Computed values

HSE06 predicts that C on N's site next to Ca on Al's site in wurtzite AlN (P63mc) (charge +1, spin 1/2, about Cs symmetry, nucleus: N with 4 Al at 1.87 to 1.90 Å, 5.18 Å from the atom with the most spin) (remark: this charge is never the stable one) has a principal component of A(¹⁴N) with the smallest absolute value of -2.34 MHz, a principal component of A(¹⁴N) with the second-largest magnitude of -2.36 MHz, a largest-magnitude principal value of the ¹⁴N hyperfine tensor of -9.83 MHz and a core spin-polarisation contribution to the ¹⁴N Fermi contact term of 2.54 MHz.